According to mBEEF, Y2S3 (Fddd) has a median optical transition energy of 6.525 eV.
At the r2SCAN+D3(BJ) level, C6H9N3S2 (P2_1) ((001) biaxial strain, ε = +2.4%) shows an atomic volume of 12.1 A^3/atom.
According to MACE-MPA-0 (machine-learned potential), CsRbAgBi (P2_1/m) has an E_form of -0.32 eV/atom.
At the PBEsol level, Ta2V2Si4As3P (I4mm) shows an elastic stiffness c33 of 365.3 GPa, an elastic stiffness c44 of 86.84 GPa, a Voigt-Reuss-Hill Poisson ratio ν_VRH of 0.235, a longitudinal sound velocity v_l (polycrystalline) of 6.367 km s⁻¹, a transverse sound velocity v_t of the polycrystalline aggregate of 3.747 km s⁻¹ and a θ_D from the mean sound velocity of 505.1 K.
At the PBEsol level, ScCo2C (P6_222) (P = 7.5 GPa) shows a density of states within about 0.4 eV of the Fermi energy of 0.829 states/eV per atom.
According to vdW-DF-cx, Pt5PdZn4 (P4/mmm) (remark: doubtful: it includes the strain energy of another functional's geometry) has an E_form of -0.55 eV/atom.
According to SevenNet-l3i5 (machine-learned potential), Ca4Ag3Ge (R-3m) has an E_form of -0.43 eV/atom.
At the Stillinger-Weber (force field) level, Cd2Zn2S3Se (R3m) shows an elastic stiffness c44 of 36.96 GPa, a Voigt-Reuss-Hill Poisson ratio ν_VRH of 0.265, a longitudinal sound velocity v_l (polycrystalline) of 5.084 km s⁻¹, a transverse sound velocity v_t of the polycrystalline aggregate of 2.875 km s⁻¹ and a θ_D from the mean sound velocity of 334.4 K.
At the HSE06 level, MoCo2NiSi5 (Cm) (+1% uniaxial strain along [001]) (remark: doubtful) shows a theoretical minimum direct band gap of 0.844 eV.
According to SevenNet-0 (machine-learned potential), Ir3CuZn4 (Cmcm) has an E_form of -0.17 eV/atom.
At the mTASK level, SrRuTeO6 (P312) ((0001) biaxial strain, ε = -2.25%) shows a net magnetization of 0.22 Bohr magnetons per atom.
According to HSE06, spinel MgCo2O4 has a theoretical energy band gap of 4.13 eV.
According to AM05, CoS2O7 (P-1) has a highest spin moment of any atom of 2.606 μB.
At the rSCAN level, Pb2SiTeSe3 (P21/m) shows a theoretical minimum direct band gap of 1.275 eV.
According to PET-OMat-S+D3(BJ) (machine-learned potential), laitakarite (Bi4Se3) (R-3m) (-1.2% uniaxial strain along [0001]) has a strain-induced change in total energy of 0.322 meV atom⁻¹ and a σ (uniaxial, tension positive) of -0.280 GPa.
At the r2SCAN+rVV10 level, SnGeSSe (P21/m) (+2% biaxial strain in the (001) plane) shows a strain-induced change in total energy of 4.639 meV atom⁻¹ and an avg. in-plane stress (+ = tension) of 1.549 GPa.